First-principles data

Crystal & Symmetry & System & Functional & Remark & Result \\
\hline
α-Al2O3 & R-3c & Li on Al's site, net spin 1 μB at charge +1 and 0 μB at charge 0 & HSE & - & donor level (0/+) above Ev 0.81 eV; donor ionization energy (0/+) 7.30 eV \\
SiC & F-43m & V on Si's site at the Si core of the 90° Shockley partial, Burgers vector 1/6⟨112⟩, line along ⟨110⟩, glide plane (111), core structure: glide set, with the double-period reconstruction, one defect per 12.3 Å of line & HSE06 on r2SCAN geometries & not checked against measurements & stable q (core site, EF − EV = Eg/2) 0.00 e; stable q (bulk site, EF − EV = Eg/2) 1 e; Fermi level above the bulk VBM at which the defect at the core changes between charge states +2 and 0 1.05 eV; Fermi level above the bulk VBM at which the defect at the core changes between charge states 0 and -1 1.82 eV; charge transition level ε(+1/0) in the bulk, relative to the VBM 1.16 eV; charge transition level ε(0/-1) in the bulk, relative to the VBM 2.08 eV \\
amorphous Ga2O3 (a-Ga2O3) & - & Ga atom (neighbours O at 1.82, 1.83 and 1.94 Å; H at 1.55 Å; nearest metal Ga at 2.84 Å; 1.55 Å from the defect) at an O vacancy holding two H (charge 0; as two H on metals; the missing O was bonded to 3 Ga; nearest metals Ga at 1.7 Å, Ga at 2.1 Å, Ga at 2.9 Å, Ga at 3.2 Å and Ga at 3.5 Å) & LAK ΔSCF on r2SCAN geometries & not checked against measurements; a learned potential made the glass & gallium 2p core-level binding energy minus its mean value in the film without defects -0.84 eV \\
Sn-doped Σ3 (111)[1-10] coherent twin grain boundary of fcc Rh & - & substitutional at Rh site, 5.33 solute atoms/nm² & LAK + Landauer transport & the same calculation in r2SCAN missed its lab check on pure metals' clean boundaries; the solute hardly binds there; the solute's site lies off the boundary plane; may not be converged & RA_doped − RA_clean 0.322 fΩ m²; RA 0.390 fΩ m²; 1 − T̄ (T̄ = mean electron transmission probability) 46.5 %; Landauer conductance per unit cross-sectional area 1.194 ×10¹⁵ S/m² \\
(101) surface of α-cristobalite SiO2 with 4.9 Q³ silanols/nm² & - & band of the O-H stretch of weakly hydrogen-bonded OH bonded to Si (the higher in wavenumber of 2 such; 2 modes per cell) at the reacting site before the step O-H* + Ru(EtCp)(dmpd) → O-Ru(EtCp)* + Hdmpd (dmpd = 2,4-dimethylpentadienyl), cell area 1.6 nm² & r2SCAN+rVV10 & such values missed their lab check in r2SCAN+rVV10; rough for a hydrogen-bonded group & anharmonic frequency (Morse estimate) 3582 cm⁻¹ \\
amorphous 2:1:3 indium-gallium-zinc oxide & - & metal with a share of the trapped electrons at an O vacancy holding one H (charge -1; with two electrons trapped on metals) & LAK ΔSCF on r2SCAN geometries & not checked against measurements; a learned potential made the glass; without the cell's charged background, about 0.2 eV higher per unit of positive charge; most sites may ionize in a larger cell; some sites aren't minima in HSE06; some sites include a lasting rearrangement of the glass; most sites are probably less stable than at charge +1 & mean Zn 2p core-level binding-energy shift over 10 Zn sites (relative to the Zn mean in the defect-free film) -0.08 eV; ΔEB(Zn 2p) relative to the Zn average in the defect-free film (minimum of 10 Zn sites) -0.52 eV; Zn 2p chemical shift with respect to the average Zn 2p binding energy in the defect-free film, highest of 10 sites where that atom is zinc 0.51 eV \\
amorphous 3:2:1 indium-gallium-zinc oxide & - & O atom (of a hydroxyl; neighbours Zn at 2.08 Å (which has 4 O), In at 2.15 Å (6 O), In at 2.32 Å (6 O); H at 0.999 Å; 1.0 Å from the defect) at interstitial H (charge +1; as a hydroxyl; nearest metals In at 2.5 Å, Zn at 2.5 Å, Zn at 2.8 Å, In at 2.9 Å and In at 3.0 Å), broadened by 1 eV, energy scale aligned to the experimental peak of ZnO & r2SCAN with half a core hole & not checked against measurements; a learned potential made the glass & O K-edge XANES peak height (absolute cross section, peak 1 of 3) 0.68 Mb; O K-edge XAS intensity at the top of peak 2 of 3 (as a cross section) 1.33 Mb; σ_abs at the 3rd of 3 O K-edge peaks 0.58 Mb \\
amorphous InGaZnO4 quenched at 3 K/ps & - & Zn atom (bonded to 4 O and 1 H; to 4 O without the defect; 1.91 Å from the defect) at an O vacancy holding one H (charge -1; as H on metal; the missing O was bonded to 1 In, 1 Ga and 2 Zn; nearest metals Zn at 1.3 Å, Ga at 1.9 Å, Zn at 1.9 Å, In at 2.6 Å and Ga at 3.2 Å) & LAK on r2SCAN geometries & such values missed their lab check; a learned potential made the glass; it may ionize in a larger cell; metals trap two of the electrons, and in HSE06 such forms are almost never as stable as charge +1 & ⁶⁷Zn quadrupole coupling constant (C_Q) 20.4 MHz \\
Mo(110)-(2×1) with 0.5 ML of O in threefold hollow sites & - & O atom (bonded to C, and to 2 Mo of the surface; one of 2 alike) of intact adsorbed tricarbonyl(1,3-cyclohexadiene)ruthenium, surface coverage 0.89 nm⁻² & r2SCAN ΔSCF on r2SCAN+rVV10 geometries & its lab check passed, but had no case like this; a bond of the surface opens & binding energy of the O 1s photoemission line (zero at the Fermi level, calibrated using one measured line) 531.45 eV \\
oxygen vacancy with incorporated nitrogen near the interface between amorphous HfO2 and the amorphous InGaZn4O7 beneath it & - & d_int = 0.2 Å (in a-HfO2, from interface #1) & r²SCAN & one site in one model; the defect moves or rebonds away from this site; a lower structure may be missing; the passivant doesn't stay bonded at the defect; a nearby site is lower; a lower state of another sort isn't counted; includes a wider rearrangement of the stack; not checked against measurements & passivation reaction energy at the midgap Fermi level of amorphous InGaZn4O7, chemical potential set by N2 molecules (negative if exothermic) 2.02 eV; ΔE of the reaction defect + NH3 → passivated defect + 3/2 H2 at EF = midgap of amorphous InGaZn4O7 (ΔE < 0 exothermic) 3.01 eV \\
reaction Mo(NH3)Cp2* → MoCp2* + NH3* on Mo/N-terminated β-Mo2N(001) & - & - & optB88-vdW//rev-vdW-DF2 & the same calculation in rev-vdW-DF2 missed its lab check; an adsorbate's ring lies on the surface, and has nearly left its metal; the barrier may be far too high, as the path may not begin at the reactant's lowest pose & reaction barrier measured from the adsorbed reactant 0.47 eV \\
In-doped 4H-SiC (P6₃mc, 1.56% of Si sites substituted, 7.6×10²⁰ cm⁻³) & - & neutral impurity under periodic boundary conditions, hexagonal-layer site surrounded by 4 C, site-symmetry group 3m, cell held at the undoped r2SCAN lattice, without spin-orbit coupling & TASK on r2SCAN geometries & not checked against measurements; another form is close in energy, and other methods may prefer it; its carriers are neither clearly free nor bound; the valence band edge is ill-defined & theoretical VBM-referenced mean energy of the in-gap impurity band (IB) for minority spin 0.06 eV; theoretical onset of the impurity band in the gap (minority spin, VBM set to zero) -0.03 eV; theoretical top of the minority-spin in-gap impurity band relative to the VBM 0.18 eV; occupancy of the minority-spin in-gap impurity band 49 %; weight of the minority-spin in-gap impurity states on the In site 10 %; in-gap IB weight on the NN atoms of In (minority spin, ↓) 25 % \\
amorphous In-Ga-Zn oxide (In:Ga:Zn = 2:1:2) & - & O atom (bonded to 2 Ga and 2 Zn; 3.99 Å from the defect) at interstitial H (charge -1; as H on metal; nearest metals Zn at 1.6 Å, In at 1.9 Å, Ga at 3.4 Å, Zn at 3.5 Å and Zn at 3.5 Å) & LAK on r2SCAN geometries & such values missed their lab check; a learned potential made the glass; usually not the lowest form at this charge; the sign means little, as η is near 1 & ¹⁷O NMR quadrupolar coupling parameter C_Q -3.00 MHz \\
amorphous InZnO_x (In/Zn = 2/1) & - & In atom (bonded to 6 O; 3.61 Å from the defect) at an O vacancy with one H 2.8 Å away (charge -1; as H on metal; the missing O was bonded to 3 In; the metals nearest to the vacant site are In at 1.4 Å, Zn at 2.0 Å, Zn at 2.4 Å, In at 2.5 Å and Zn at 3.2 Å) & r²SCAN & not checked against measurements; a learned potential made the glass; the structure isn't a minimum in HSE06; it may ionize in a larger cell; metals trap two of the electrons, and in HSE06 such forms are almost never as stable as charge +1; without the cell's charged background, about 0.2 eV higher per unit of positive charge; with the core hole its sign may differ & initial-state ΔBE(In 1s) vs. the In mean in the defect-free film -0.43 eV; initial-state indium 1s core-electron binding energy minus that of the same atom without the defect 0.00 eV \\
amorphous GaZnO_x (Ga/Zn = 1/5) & - & O atom (bonded to 4 Zn; 3.16 Å from the defect) at interstitial H (charge -1; as H on metal; nearest metals Zn at 1.6 Å, Zn at 1.7 Å, Zn at 2.4 Å, Zn at 2.4 Å and Zn at 3.0 Å) & HSE06 on r2SCAN geometries & such values missed their lab check; a learned potential made the glass; usually not the lowest form at this charge & ¹⁷O NMR quadrupolar coupling parameter C_Q 2.77 MHz \\
amorphous 1:1:2 indium-gallium-zinc oxide & - & H atom (neighbours Zn at 1.72 Å (which has 3 O), In at 2.02 Å (5 O); nearest O at 2.49 and 2.64 Å) at an O vacancy with one H 4.3 Å away (charge -1; as H on metal; the missing O was bonded to 2 In and 2 Zn; the metals nearest to the vacant site are In at 1.7 Å, Zn at 1.9 Å, Zn at 2.0 Å, Zn at 2.6 Å and Zn at 3.3 Å) & LAK on r2SCAN geometries & such values missed their lab check, which had only other elements; a learned potential made the glass; it may ionize in a larger cell; metals trap two of the electrons, and in HSE06 such forms are almost never as stable as charge +1; includes a lasting rearrangement of the glass & ²H quadrupole coupling constant C_Q 0.058 MHz; EFG asymmetry parameter η 0.15 \\
Ba-substituted polar orthorhombic Hf0.5Zr0.5O2 with Ba on 3.12% of cation sites and 1.56% of the O sites vacant to compensate it & - & (001) layer under equibiaxial strain of -1%, one Zr16Hf15BaO63 special quasi-random cell, domain-wall-free switching with interchange of spacer and polar sublayers & r²SCAN & not checked against measurements & energy barrier for polarization reversal 70.9 meV per formula unit; energy offset of the reversed-polarization state from the starting state, without dopant migration 30.7 meV per formula unit; Ps along c (ΔP/2) 50.4 μC/cm² \\
the aqueous cleavage of the Mo-O bond of MoO2(OH)-OMoO2OH (a cluster model of MoO3) by HF2⁻ with NH4⁺ & - & 3 further explicit waters, etchant at 1 mol/L, its parts already together, a path on which the metal first binds the new group & ωB97M-V/C-PCM//B3LYP-D4 & this method missed its lab check; a lower path may exist; the metal has fewer neighbors than in many solids, so may react far more easily than its film; the metal may hold too few waters; ωB97M-V's barriers on metals are below measured ones; forms with a further bridge, which can be much lower, were left out & Δ‡G at 25 °C (greatest increase from the reactants or any preceding local minimum) 63.0 kJ/mol; common logarithm of the transition-state theory (TST) rate per bond per second with 1 molar pre-associated etchant at 25 °C 1.8 \\
amorphous GaZnO_x (Ga/Zn = 2/1) & - & O atom (bonded to 4 Ga; 2.92 Å from the defect) at an O vacancy holding two H (charge +2; as one H on metal and a hydroxyl; the missing O was bonded to 2 Ga and 1 Zn; nearest metals Ga at 1.8 Å, Ga at 1.9 Å, Zn at 3.2 Å, Ga at 3.4 Å and Ga at 3.5 Å) & HSE06 on r2SCAN geometries & such values missed their lab check; a learned potential made the glass & ¹⁷O NMR quadrupolar coupling parameter C_Q -1.64 MHz \\
amorphous InGaO_x (In/Ga = 2/1) & - & Ga atom (bonded to 5 O at 1.87 to 2.04 Å), sample 5, generated by quenching, no defect introduced & r²SCAN & such values missed their lab check; a learned potential made the glass & ⁷¹Ga quadrupole coupling C_Q (eQV_zz/h) 16.4 MHz; EFG asymmetry parameter η 0.74 \\
GaN(10-10) with one OH on each top Ga and one H on each top N, after adsorption of 6.1 HF per nm² & - & 0.99 nm² surface cell & r2SCAN+rVV10 & a rebuilt layer, which a real surface needn't reach & q_O from Bader analysis before modification, averaged over surface O that will bond to 1 added H -1.26 e; mean QTAIM (Bader) atomic charge of surface O in the modified surface, 1 added H attached -1.22 e \\
(100)-oriented Si0.5Ge0.5 in the 2×1 dimer reconstruction with one chemisorbed H at every dimer atom & - & N atom (in C6H18N3Ti; bonded to 2 C and Ti; one of 3 alike) of the adsorbed product of the step Si-H* + Ti(NMe2)4 → Si-Ti(NMe2)3* + HNMe2, surface coverage 0.82 nm⁻² & PBEsol ΔSCF on r2SCAN+rVV10 geometries & not checked against measurements; one random arrangement of the alloy; the product may have lower forms & N 1s XPS chemical shift vs. N bonded to 2 C and Ti in gas-phase Ti[N(CH3)2]4 0.04 eV \\
Lu + Hg system (two neutral atoms in free space) & - & lowest-energy spin-unrestricted solution found & scalar-relativistic CCSD(T) & unlike r2SCAN's & number of unpaired electrons (nα − nβ) at r = 1 Å 1 \\
SiH2Cl2 adsorbed on (111)-oriented, Ni/Si-terminated NiSi after predeposition of 7.8 Ni atoms per nm² & - & surface cell area 1.16 nm² & r2SCAN+rVV10//rev-vdW-DF2 & the same calculation in rev-vdW-DF2 missed its lab check on clean surfaces; a pose with a barely broken bond is lower; an adsorbed state may be short-lived; it may split as it lands; it binds differently on the clean surface & coverage-induced change in adsorption energy from the clean surface (positive if weaker) -1.80 eV \\
monoclinic zirconia & - & manganese incorporated on the zirconium sublattice, charge +2, spin 1/2, about C1 symmetry, nucleus: O with 1 Mn at 1.87 Å and 2 Zr at 2.10 Å, 1.87 Å from the atom with the most spin & PBEsol on HSE06 geometries & the ground state is unsure; may be spin-contaminated & ¹⁷O isotropic hyperfine coupling constant -0.06 MHz; ¹⁷O anisotropic HFCC A_aniso (A∥ = A_iso + 2A_aniso) 10.9 MHz; eQV_zz/h at the ¹⁷O nucleus -3.84 MHz; net unpaired spin inside the atomic Voronoi polyhedron 0.032 electrons \\
SiHCl2* on Si-terminated NbSi2(10-12) precovered by N(CH3)2* at 3.9 nm⁻² & - & surface cell area 1.53 nm² & rev-vdW-DF2 & this method missed its lab check on clean surfaces; the surface itself rearranges; the layer rearranges into a higher form than its reference, and a lower one may exist & formation energy taking HCl(g), SiH4(g) and H2(g) as reference states -1.70 eV; coverage-induced change in adsorption energy from the clean surface (positive if weaker) 0.79 eV \\
aluminum & Fm-3m, No. 225 & freestanding 0.69-nm-thick (111)-oriented thin film, 3 atomic planes, ordered array of 7.3 Cl adatoms per nm² on the upper surface, at 300 K, current flow in the [1-21] direction & RPBE on rescaled r2SCAN geometries & not checked against measurements; partly reconstructed from the ideal cut; the adsorbed atoms are so close that they probably repel and overlap & ballistic conductance relative to the clean film along the same crystal direction 1.07 \\
added Ni atom in a-Si2N2O & - & charge state q = +1, lowest-energy site per supercell, averaged over supercells & r²SCAN & this method missed its lab check; a learned potential made the glass; the guest binds to a flaw of the glass in some cells & d_min(Ni–X), X = any neighbouring atom 1.94 Å \\
non-crystalline GeSe & - & reaction Ge-Ge + HF → Ge-F + H-Ge of one molecule with one Ge-Ge bond, cleaving one typical 2.53 Å bond, attacked Ge center with 2 Se and 2 Ge ligands, leaving Ge with 2 Se and 2 Ge, angles to the bond at the leaving atom 95°, 108° and 139° & rev-vdW-DF2 on r2SCAN+rVV10 geometries & barely checked against measurements; a learned potential made the glass; probably about 0.2 eV too low, to judge by coupled cluster on molecules & transition-state energy relative to the gas-phase molecule and pristine glass 1.49 eV; ΔE‡ relative to the molecule's lowest minimum beside the bond 1.69 eV \\
amorphous GaZnO_x (Ga/Zn = 1/1) & - & O atom (bonded to 2 Ga and 1 Zn; 3.84 Å from the defect) at an O vacancy with one H 3.9 Å away (charge -1; as H on metal; the missing O was bonded to 3 Ga; the metals nearest to the vacant site are Ga at 1.3 Å, Ga at 1.5 Å, Zn at 1.8 Å, Zn at 3.2 Å and Zn at 3.3 Å) & r²SCAN & such values missed their lab check; a learned potential made the glass; metals trap two of the electrons & ¹⁷O NMR quadrupolar coupling parameter C_Q 4.92 MHz; EFG asymmetry parameter η 0.43 \\
interstitial Ru in amorphous SiBCN containing 8% H & - & charge state q = 0, lowest-energy site per supercell, averaged over supercells & r²SCAN & the glass is a bond-switching model; the guest binds to a flaw of the glass in some cells & Bader partial charge of ruthenium -0.08 e \\
amorphous In-Ga-Zn oxide (In:Ga:Zn = 3:1:1) & - & In atom (neighbours O at 2.07, 2.07, 2.11, 2.16 and 2.23 Å; nearest metal In at 3.21 Å; 4.39 Å from the defect) at an O vacancy with one H 2.4 Å away (charge 0; as H on metal; the missing O was bonded to 3 In and 1 Ga; the metals nearest to the vacant site are Ga at 1.6 Å, In at 2.3 Å, In at 2.5 Å, In at 3.6 Å and Ga at 3.8 Å) & r²SCAN & not checked against measurements; a learned potential made the glass; it may ionize in a larger cell; this method's Ga and In couplings were 30 to 70% too small in two measured radicals; the isotropic part lacks core polarization; this form is never the stable one in HSE06 & ¹¹⁵In hyperfine tensor average (Axx + Ayy + Azz)/3 156 MHz; A_min(¹¹⁵In) (hyperfine principal value of smallest magnitude) 153 MHz; ¹¹⁵In A-tensor principal value (middle by absolute value) 154 MHz; largest-magnitude eigenvalue of the In-115 hyperfine matrix 159 MHz \\